Calculated properties

According to PBEsol+D3, the (110) surface plane of B1 MgSe (7.8 Å film) has a conduction band minimum below the vacuum level of 3.80 eV.
At the DFT-PBEsol level, a two-dimensional (2D) nanosheet of BiSbSTe2 shows a valence band maximum below the vacuum level of 5.16 eV.
At the DFT-PBEsol level, the (10-10) surface plane of HfTa2C3 (space group P-3m1) (8.3 Å film) shows an average nearest-neighbor distance of 2.082 angstrom, a height difference between the highest and lowest nuclei in the film of 7.023 angstrom and a shortest interatomic contact of 1.984 angstrom.
At the PET-MAD-S 1.6 (machine-learned potential) level, an As-on-Sn substitution (next to 4 Sn) in Sn2Si (space group Imma) (1 in 20) shows a substitution energy E_sub of -0.08 eV.
At the optB88-vdW level, a neutral Nb monovacancy (site 1 of 3) in TaNb5N6 (space group Pmm2) (24-atom cell) shows a computed occupied-unoccupied gap of 0.000 eV.
At the DFT-PBEsol level, Ga substituting for Al in antiperovskite Sc3AlC (space group Pm-3m) (25% Ga) shows a N(E) within ~0.4 eV of E_F of 0.356 states/eV per atom.
At the SevenNet-0 (machine-learned potential) level, a substitutional Zn impurity in Al (1 in 27) shows a substitution energy E_sub of 0.07 eV.
At the DFT-r2SCAN level, LaSc (space group Pmma) (remark: doubtful: the cell and its end members may not have kept one structure) shows a mixing enthalpy (reference states: Sc and La, both in space group P63/mmc) of 34.77 meV atom⁻¹.
At the DFT (LDA) level, Bi2Nb2Te3Se5 (space group Pm) (remark: doubtful: it includes the strain energy of another functional's geometry) shows an excess enthalpy over a mechanical mixture of Pmn21 BiNbTe4 and Pmn21 BiNbSe4 of 2.096 meV atom⁻¹.
At the AM05 level, the (001) surface of Mo4GaS8 (space group F-43m) (4.8 Å film) shows a total magnetic moment per atom of 0.00 Bohr magnetons per atom.
At the LAK level, a neutral Cr vacancy in rutile CrO2 (space group P42/mnm) (24-atom cell) shows a N(E) within ~0.4 eV of E_F of 0.305 states/eV per atom, a spin polarization ratio near the Fermi energy of 99.96 %, a total magnetic moment per cell of 10 μB and a largest on-site spin moment of 2.191 μB.
According to DFT-PBE, the (100) surface plane of HfTiO4 (space group C2/m) (5.1 Å film) has a surface energy per unit area of 0.97 J/m².
According to DFT-r2SCAN, millerite (NiS) (space group R3m) has a N(E) within ~0.4 eV of E_F of 0.491 states/eV per atom.
According to PBE+D3, the (010) surface plane of Na2Ag3Cl5 (space group C2/m) (7.9 Å film) (remark: doubtful: it includes the strain energy of another functional's geometry) has a surface energy per unit area of 0.56 J/m².
At the DFT-r2SCAN level, an Al-on-Ga substitution in CuGaSe2 (space group P3m1) (1 in 9) shows a N(E) within ~0.4 eV of E_F of 0.171 states/eV per atom.
According to DFT-PBE, NbB2 (space group Cmmm) has a N(E) within ~0.4 eV of E_F of 0.327 states/eV per atom.